Formula, Symmetry, Case, Method, Remark, Result
dissociation step *CCCH2CC(O)O → *CCH2CC(O)O + *C on the (100) facet of Ir, -, -, harmonic transition-state theory on RPBE//rev-vdW-DF2, -, "log10(k1/s⁻¹), forward step, T = 200 °C 4.6; log10(k1/s⁻¹), forward step, T = 300 °C 6.1; log10(k1/s⁻¹), forward step, T = 400 °C 7.1; log10 of the site-normalized backward rate constant in s⁻¹ at unit coverages, 300 °C 0.7"
reaction SiH3N(CH3)2* → N(CH3)2* + SiH3* on Si-terminated NbSi2(10-12) precovered with 3.9 N(CH3)2 per nm², -, 1.53 nm² of surface per periodic cell, harmonic transition-state theory on rev-vdW-DF2, "this method missed its lab check on clean surfaces' barriers; an adsorbed state may be short-lived; the layer rearranges into a higher form than its reference, and a lower one may exist; the barrier may be far too high, as the top wasn't joined to the reactant; a lower path, on which other bonds change too, may exist; no saddle, as the path falls straight to the products; may be too fast, as any rise to the separated fragments isn't counted", "log10(k1/s⁻¹), forward step, T = 200 °C -2.3; log10(k1/s⁻¹), forward step, T = 300 °C -0.3; log10(k1/s⁻¹), forward step, T = 400 °C 1.1"
"breaking of the In-O bond in a cluster model of In2O3, In(OH)2(H2O)-OIn(OH)2(H2O), on reaction with H2SO4 in the aqueous phase", -, "microsolvated by 3 additional waters, etchant at 1 mol L⁻¹ with its components already associated, alternative to the lowest-energy path found, new group first adds to the metal", LC-ωPBE-D3(BJ)/SMD//B3LYP-D4, "this method missed its lab check; the metal has fewer neighbors than in many solids, so may react far more easily than its film; the metal may hold too few waters; ωB97M-V's barriers on metals are below measured ones; forms with a further bridge, which can be much lower, were left out", "free energy of activation ΔG_act (25 °C, max. rise from reactants or any prior minimum) 55.3 kJ/mol"
C, Fd-3m, "O on C's site next to O on C's site, charge +1, Cs symmetry, atom: the defect's O with the shorter distance to its nearest C, with 2 C as neighbours", DFT (r2SCAN), -, single-atom spring constant k_max along the stiffest direction with all other atoms clamped 42.2 eV/Å²; on-site force constant along the intermediate principal axis (all other atoms fixed) 34.9 eV/Å²; smallest eigenvalue of the on-site force-constant matrix with all other atoms held fixed 16.7 eV/Å²
diffusion of N within the plane of the Σ3 (112)/[1-10] symmetric tilt GB of FCC Rh, -, -, DFT (PBEsol), the same calculation in r2SCAN missed its lab check, energy of substitutional N above the most favourable N configuration there 1.19 eV; relative stability of the N interstitial (energy above the lowest-energy N state there) 0.00 eV
GaN, P63mc, "recoiling N atom, wurtzite structure, bonded to 4 Ga, 192-atom cell at 0 K, kicked along [0.19 0.81 -1 0.17], 14° from pointing at a bonded neighbour, on a line that passes 0.5 Å from the Ga atom 1.9 Å ahead, one trajectory after a recoil of 20.6 eV", r²SCAN molecular dynamics, -, PKA displacement at t = 291.63 fs 1.93 Å; PKA displacement at t = 438.37 fs 1.74 Å
"hydroxylated α-cristobalite SiO2(101) (single silanols, 4.9 OH/nm²)", -, "band of the Si-O stretch of OH bonded to Si (mixed with the motion of the slab's own bonds; 3 modes per cell) at the reacting site after the step O-HfCl3* + HCOOH → O-HfCl2(O2CH)* + HCl (earlier: HfCl4 binds at O-H and loses Cl as HCl), cell covering 1.6 square nanometres", DFT (PBEsol), not checked against measurements; another conformer than in r2SCAN+rVV10; the product may have lower forms, IR intensity per cell with the field normal to the surface 69 km/mol
cubic BN (F-43m) with S/(S+N) = 6.25% (5.3×10²¹ cm⁻³), -, "neutral dopants on a regular lattice, r2SCAN cell of the dopant-free crystal, SOC off", TASK on r²SCAN geometries, the same calculation in HSE06 missed its lab check, "computed bandgap shift upon doping, measured between the host-like band edges -0.588 eV"
Cl diffusion along the coincidence interface of Ir(111) with bcc Ta(110), -, "heterointerface cell of 6:5 surface cells at 19.5°, Ta lattice strained to fit by 0.8% and -1.3%", DFT (PBEsol), "the same calculation in r2SCAN missed its lab check; an idealized interface; metastable, as the host can rebuild around the defect", "relative energy of the substitutional Cl–vacancy pair on Ir sites, referenced to the most stable Cl state there 0.00 eV"
amorphous In-Ga-Zn-O (In:Ga:Zn = 2:3:1), -, "O atom (bonded to 3 In and 1 Ga; to 2 In and 1 Ga without the defect; 2.63 Å from the defect) at an O vacancy holding one H (charge +1; as H on metal; the missing O was bonded to 1 In, 2 Ga and 1 Zn; nearest metals Ga at 1.8 Å, Zn at 2.2 Å, In at 2.4 Å, Ga at 3.1 Å and Zn at 3.5 Å)", DFT (r2SCAN), "not checked against measurements; a learned potential made the glass; includes a lasting rearrangement of the glass; without the cell's charged background, about 0.2 eV higher per unit of positive charge; with the core hole its sign may differ", initial-state O 1s binding energy relative to the average for oxygen in the defect-free film 0.22 eV; initial-state O 1s core-level shift (CLS) from the same atom's binding energy in the pristine structure -0.14 eV
adsorbate-free Si0.5Ge0.5(100) with p(2×2) dimer buckling, -, "one impact of a neutral 50 eV Ar atom, impinging along the normal, 0.1 Å from the highest Si atom, its line 0.10 Å from an Si 0.9 Å down and 1.97 Å from an Ge 3.1 Å down, 0 K slab, depth counted downward from the host's highest atom, negative above it", r²SCAN molecular dynamics, "the slab is thin for this impact; one trajectory, not a mean", depth of the projectile at t = 31.1 fs 0.14 Å; depth of the projectile at t = 55.5 fs 0.35 Å; depth of the projectile at t = 109.6 fs -0.03 Å; depth of the projectile at t = 160.9 fs -0.70 Å; depth of the projectile at t = 228.9 fs -1.93 Å; depth of the projectile at t = 288.9 fs -3.20 Å
gas-phase dissociative electron attachment e⁻ + Si(OMe)3(dmp) → Si(OMe)3 + dmp⁻, -, dmp: 3-dimethylaminopropyl, r²SCAN-D4//ωB97X-D3(BJ), not checked against measurements, 0 K thermochemical limit for the reaction 3.78 eV